orthorhombic CdHgSn2Se2 in Pccm, no. 49, 1/1 superlattice by PBEsol => optical reflectance for 589 nm light 63.42 %, imaginary refractive index (589 nm) 4.335, refractive index at 193 nm 0.848, imaginary refractive index (193 nm) 1.568
orthorhombic Ag3Au3Sn2 in Pmm2, no. 25, 1/1 superlattice by r²SCAN => optical reflectance for 589 nm light 74.04 %, refractive index at 589 nm 2.053, imaginary refractive index (589 nm) 4.724, refractive index at 193 nm 1.125, imaginary refractive index (193 nm) 1.613
orthorhombic NbNiPd in Pmmm, no. 47, 1/1 superlattice by r²SCAN => optical reflectance for 589 nm light 55.58 %, refractive index at 589 nm 4.038, imaginary refractive index (589 nm) 3.313, refractive index at 193 nm 1.161, imaginary refractive index (193 nm) 2.428
cubic PtAg3 in Pm-3m, no. 221 by TM => optical reflectance for 589 nm light 60.44 %, refractive index at 589 nm 1.887, imaginary refractive index (589 nm) 3.278, refractive index at 193 nm 1.172, imaginary refractive index (193 nm) 1.315
tetragonal IrCoSi in P4/nmm, no. 129 by v2-sregTM (remark: doubtful: a missing or small moment may come from starting with too little spin, or none) => optical reflectance for 589 nm light 48.11 %, refractive index at 589 nm 3.363, imaginary refractive index (589 nm) 2.624, refractive index at 193 nm 2.058, imaginary refractive index (193 nm) 1.987
Mn2CoGa in F-43m by PBEsol (remark: doubtful) => optical reflectance for 589 nm light 61.90 %, refractive index at 193 nm 1.761
Pt2Mg3Ag3 in R-3m, 2 + 2 superlattice by PBEsol => optical reflectance for 589 nm light 70.55 %, refractive index at 589 nm 1.313, imaginary refractive index (589 nm) 3.534, refractive index at 193 nm 1.069, imaginary refractive index (193 nm) 1.429
trigonal CrMoAs4 in P-3m1, no. 164, 2/2 superlattice by LAK => optical reflectance for 589 nm light 46.40 %, refractive index at 589 nm 4.466, imaginary refractive index (589 nm) 1.857, refractive index at 193 nm 1.365, imaginary refractive index (193 nm) 2.483
tetragonal SnMoO4 in I41md, no. 109 by r²SCAN => optical reflectance for 589 nm light 11.17 %, refractive index at 589 nm 2.003, imaginary refractive index (589 nm) 0.038, refractive index at 193 nm 2.066, imaginary refractive index (193 nm) 0.927
Ta2Pd in P4/nmm by r²SCAN => optical reflectance for 589 nm light 56.20 %, imaginary refractive index (589 nm) 3.417, refractive index at 193 nm 1.565
hexagonal BaSrAu2As2 in P-6m2, no. 187, 2/2 superlattice by optPBE-vdW => optical reflectance for 589 nm light 50.44 %, refractive index at 589 nm 4.209, imaginary refractive index (589 nm) 2.615, refractive index at 193 nm 1.577, imaginary refractive index (193 nm) 1.717
tetragonal ZrNbAl in P4/nmm, no. 129 by PBEsol => optical reflectance for 589 nm light 49.98 %, refractive index at 589 nm 3.252, imaginary refractive index (589 nm) 2.815, refractive index at 193 nm 1.490, imaginary refractive index (193 nm) 1.878
cubic MgVIrZn in F-43m, no. 216 by PBEsol => optical reflectance for 589 nm light 58.85 %, refractive index at 589 nm 2.729, imaginary refractive index (589 nm) 3.552, refractive index at 193 nm 1.294, imaginary refractive index (193 nm) 1.911
orthorhombic ordered Mg0.5Cd0.5Te in Pmmn, no. 59, 2/2 superlattice by PBEsol => optical reflectance for 589 nm light 41.11 %, refractive index at 589 nm 4.463, imaginary refractive index (589 nm) 0.684, refractive index at 193 nm 1.160, imaginary refractive index (193 nm) 2.390
orthorhombic YLuBiO2 in Cmmm, no. 65, 1/1 superlattice by mBEEF (remark: doubtful) => optical reflectance for 589 nm light 8.512 %, refractive index at 589 nm 1.816, imaginary refractive index (589 nm) 0.099
Sr2InSi in Amm2 by r²SCAN => optical reflectance for 589 nm light 44.07 %, refractive index at 589 nm 3.131, imaginary refractive index (589 nm) 2.308, refractive index at 193 nm 1.060, imaginary refractive index (193 nm) 1.628
trigonal InAl2NP2 in P3m1, no. 156 by PBEsol => optical reflectance for 589 nm light 28.41 %, refractive index at 589 nm 3.254, imaginary refractive index (589 nm) 0.292, refractive index at 193 nm 1.753, imaginary refractive index (193 nm) 2.642
HgCu2SbS4 in I-42m by PBEsol => optical reflectance for 589 nm light 36.16 %, refractive index at 589 nm 3.316, imaginary refractive index (589 nm) 1.466, refractive index at 193 nm 1.919, imaginary refractive index (193 nm) 1.979
tetragonal ZrTaNbN in P4mm, no. 99, 1/1 superlattice by r²SCAN => optical reflectance for 589 nm light 56.37 %, refractive index at 589 nm 2.500, imaginary refractive index (589 nm) 3.267, refractive index at 193 nm 1.676, imaginary refractive index (193 nm) 2.495
tetragonal RuIrNi4Al2C in P4/mmm, no. 123, 2/2 superlattice by PBEsol => optical reflectance for 589 nm light 56.91 %, refractive index at 589 nm 2.658, imaginary refractive index (589 nm) 3.361, refractive index at 193 nm 2.164, imaginary refractive index (193 nm) 1.859
orthorhombic InGaAsSb in P2221, no. 17 by HLE16 => optical reflectance for 589 nm light 34.65 %, refractive index at 589 nm 3.442, imaginary refractive index (589 nm) 1.156, imaginary refractive index (193 nm) 2.201
tetragonal RuSi2 in P4/mmm, no. 123 by r²SCAN => optical reflectance for 589 nm light 34.47 %, refractive index at 589 nm 3.420, imaginary refractive index (589 nm) 1.157, refractive index at 193 nm 2.751, imaginary refractive index (193 nm) 2.638
cubic IrPb2 in Fm-3m, no. 225 by PBEsol => optical reflectance for 589 nm light 70.78 %, refractive index at 589 nm 2.435, imaginary refractive index (589 nm) 4.640, refractive index at 193 nm 1.172, imaginary refractive index (193 nm) 2.149
orthorhombic AgBi in Pmma, no. 51 by PBEsol => optical reflectance for 589 nm light 69.75 %, imaginary refractive index (589 nm) 4.479, refractive index at 193 nm 0.766, imaginary refractive index (193 nm) 1.948
tetragonal Cr4In in I4/m, no. 87 by r2SCAN-L (remark: not the ground state; doubtful) => optical reflectance for 589 nm light 66.12 %, refractive index at 589 nm 4.809, imaginary refractive index (589 nm) 4.800, refractive index at 193 nm 1.410, imaginary refractive index (193 nm) 2.526
ZrPdPtSiGe in C222, 1 + 1 superlattice by TPSS => optical reflectance for 589 nm light 51.04 %, refractive index at 589 nm 2.897, imaginary refractive index (589 nm) 2.913, refractive index at 193 nm 1.896, imaginary refractive index (193 nm) 2.060
tetragonal ZrNb2N in P4/nmm, no. 129 by BEEF-vdW => optical reflectance for 589 nm light 60.40 %, refractive index at 589 nm 2.671, imaginary refractive index (589 nm) 3.675, refractive index at 193 nm 1.491, imaginary refractive index (193 nm) 2.292
monoclinic LiSePS in Pm, no. 6 by LDA (remark: doubtful) => optical reflectance for 589 nm light 47.69 %, imaginary refractive index (589 nm) 2.579
tetragonal TaNbPd in P4/mbm, no. 127, 1/1 superlattice by SCAN => optical reflectance for 589 nm light 61.61 %, refractive index at 589 nm 3.275, refractive index at 193 nm 1.424, imaginary refractive index (193 nm) 2.256
hexagonal Ni3Sn by LAK => optical reflectance for 589 nm light 60.00 %, refractive index at 589 nm 2.302, imaginary refractive index (589 nm) 3.481, refractive index at 193 nm 1.609, imaginary refractive index (193 nm) 1.888
orthorhombic Ni2Pd2Si in Cmmm, no. 65, 1/1 superlattice by LAK => optical reflectance for 589 nm light 57.23 %, refractive index at 589 nm 2.582, imaginary refractive index (589 nm) 3.364, refractive index at 193 nm 1.274, imaginary refractive index (193 nm) 1.711
Cu3Ni3Sn2 in P-3m1, 2 + 2 superlattice by r²SCAN => optical reflectance for 589 nm light 55.56 %, refractive index at 589 nm 2.251, imaginary refractive index (589 nm) 3.113, refractive index at 193 nm 1.506, imaginary refractive index (193 nm) 2.124